Calculated properties

Calculations on oxygen vacancy near the a-HfO2/a-In2O3 interface (layer: amorphous HfO2, distance from interface 1: 3.2 Å, bonded atoms: 3 Hf) with TASK (remark: one site in one model; shallow levels aren't counted; the defect moves or rebonds away from this site; a nearby site is lower; a lower state of another sort isn't counted; a lower structure may be missing) yield a Fermi-level-independent charge state in the band gap of amorphous In2O3 of 2 e.